GaAs in F-43m, Sn on Ga's site at the coherent twin boundary on (111), a rotation twin, charge +1, relative to its site in the bulk on the polar fault's lower-energy side | PBEsol on rescaled r2SCAN geometries (VASP) (remark: not checked against measurements; uncertain by about 0.005 eV from the potential step across the fault) | relative defect energy ΔE at a hexagonal (h) site 1.2 Å from the fault mid-plane towards the anion-polar face: -0.028 eV | relative energy of the site with local cubic stacking 2.0 Å from the fault midplane on the cation-face side: -0.014 eV